DFT results

Within r2SCAN with HSE06 band edges, the amorphous Al2O3–Al3Ti interface (remark: a learned potential made the glass; doubtful) is found to have a p-type barrier height of 4.581 eV.
Within r2SCAN with HSE06 band edges, the amorphous SiO2–NbZr interface (remark: a learned potential made the glass; doubtful) is found to have a p-type barrier height of 5.432 eV.